Computed values

Within VASP (PBEsol with hybrid band edges), 10^18.3 cm⁻³ Al-doped 4H-SiC from growth at 1800 °C and anion share 1 is found to have a log10 hole carrier concentration (cm-3) of 16.09, an acceptor depth of 0.354 eV, a base-10 logarithm of the compensating charge per cubic centimeter of 13.97 and a supersaturation expressed as a chemical potential difference of -1.10 eV. Within our DFT code (r2SCAN), Ta-doped WSe2 (10^20.6 cm⁻³) grown at 950 °C with an anion share of 0.9 is found to have a log10 hole carrier concentration (cm-3) of 20.60, an acceptor depth of 0.0911 eV, a common logarithm of the solubility per cubic centimeter of 20.67 and a supersaturation expressed as a chemical potential difference of -0.0413 eV. Na-doped SnSe (10^17 cm⁻³) grown at 300 °C with an anion share of 1 was studied in VASP (PBEsol with hybrid band edges), where its log10 hole carrier concentration (cm-3) equals 18.01, its common logarithm of the solubility per cubic centimeter equals 19.42 and its supersaturation expressed as a chemical potential difference equals -0.441 eV. GaSb, doped with 10^19.83 cm⁻³ Cd, grown at 450 °C with anion share 0.83 was studied in VASP (PBEsol with hybrid band edges), where its log10 hole carrier concentration (cm-3) equals 19.83, its base-10 logarithm of the compensating charge per cubic centimeter equals 15.71 and its supersaturation expressed as a chemical potential difference equals 0.110 eV. Within VASP (PBEsol with hybrid band edges), a doped diamond (C) sample (dopant B, dopant density 10^20.27/cm³, growth temp. 1600 °C) is found to have a log10 hole carrier concentration (cm-3) of 18.83, a base-10 logarithm of the compensating charge per cubic centimeter of 12.23, a common logarithm of the solubility per cubic centimeter of 19.58 and a supersaturation expressed as a chemical potential difference of 0.476 eV. Within VASP (PBEsol), Be- and Te-doped GaSe (N_Be = 10^17.3 cm⁻³, N_Te = 10^19.5 cm⁻³, T_growth = 900 °C, anion share = 0.85) is found to have a log10 hole carrier concentration (cm-3) of 15.88, a base-10 logarithm of the compensating charge per cubic centimeter of 17.26, a common logarithm of the solubility per cubic centimeter of 18.38 and a supersaturation expressed as a chemical potential difference of -0.265 eV. 700 °C-grown GaSb + 40% AlSb alloy (anion share 0.5, Be dopant at 10^19.65 atoms/cm³) was studied in HSE (33% exact exchange) defect energies in mass action, where its log10 hole carrier concentration (cm-3) equals 19.65, its base-10 logarithm of the compensating charge per cubic centimeter equals 14.84, its common logarithm of the solubility per cubic centimeter equals 19.49 and its supersaturation expressed as a chemical potential difference equals 0.0686 eV. Within VASP (PBEsol), MoS2 doped to 10^20.5 cm⁻³ with niobium, grown at 800 °C in 10^−1.5 bar of hydrogen with the anion chemical potential a fraction 0.8 of the way from the anion-poor to the anion-rich limit, and subsequently annealed at 475 °C (remark: hydrogen from H2 or its compound with the anion, whichever gives it the lower chemical potential) is found to have a log10 hole carrier concentration (cm-3) of 20.50, an acceptor depth of 0.0980 eV, a common logarithm of the solubility per cubic centimeter of 20.78 and a supersaturation expressed as a chemical potential difference of -0.178 eV. Li-doped SnS (10^18.75 cm⁻³) grown at 400 °C with an anion share of 0.5 was studied in our DFT code (r2SCAN), where its log10 hole carrier concentration (cm-3) equals 19.43, its acceptor depth equals 0.00141 eV, its base-10 logarithm of the compensating charge per cubic centimeter equals 12.34 and its supersaturation expressed as a chemical potential difference equals -0.324 eV. As-doped CdTe (10^17.5 cm⁻³) grown at 950 °C with an anion share of 0.3 was studied in VASP (PBEsol with hybrid band edges), where its log10 hole carrier concentration (cm-3) equals 17.26, its acceptor depth equals 0.0729 eV, its base-10 logarithm of the compensating charge per cubic centimeter equals 16.75 and its supersaturation expressed as a chemical potential difference equals -0.618 eV. 700 °C-grown SnSe + 40% SnS alloy (anion share 0.9, Li dopant at 10^18.6 atoms/cm³) was studied in VASP (PBEsol with hybrid band edges), where its log10 hole carrier concentration (cm-3) equals 19.70, its acceptor depth equals 0.00108 eV, its common logarithm of the solubility per cubic centimeter equals 20.23 and its supersaturation expressed as a chemical potential difference equals -0.446 eV. Si, doped with 10^16.95 cm⁻³ Zn, grown at 1100 °C was studied in our DFT code (r2SCAN), where its log10 hole carrier concentration (cm-3) equals 16.93 and its supersaturation expressed as a chemical potential difference equals 0.0102 eV. Li-doped ZnSe (10^16.89 cm⁻³) grown at 1000 °C with an anion share of 0.31 was studied in VASP (PBEsol with hybrid band edges), where its log10 hole carrier concentration (cm-3) equals 15.60, its base-10 logarithm of the compensating charge per cubic centimeter equals 16.57 and its supersaturation expressed as a chemical potential difference equals -0.899 eV. Within VASP (PBEsol with hybrid band edges), GaP, doped with 10^15.6 cm⁻³ Be, grown at 900 °C with anion share 0 is found to have a log10 hole carrier concentration (cm-3) of 15.60, an acceptor depth of 0.0392 eV and a supersaturation expressed as a chemical potential difference of -1.43 eV. Within HSE06 defect energies in mass action, the 4H polytype of SiC containing 10^20.25 Al dopant atoms/cm³ after growth at 2100 °C in a 10^−1 bar hydrogen ambient with anion share 1 (remark: hydrogen from H2 or its compound with the anion, whichever gives it the lower chemical potential) is found to have a log10 hole carrier concentration (cm-3) of 19.29 and a supersaturation expressed as a chemical potential difference of 0.0494 eV. 10^20.25 cm⁻³ Ga-doped Si after growth at 1200 °C in 10^0 bar of hydrogen followed by an anneal at 725 °C was studied in VASP (PBEsol with hybrid band edges), where its log10 hole carrier concentration (cm-3) equals 20.25, its acceptor depth equals 0.0431 eV and its supersaturation expressed as a chemical potential difference equals 0.125 eV.